DFT results

AlCu2BSe4 (space group I-4), (1 0 1) slab by r2SCAN+rVV10 => surface energy per unit area 0.54 J/m^2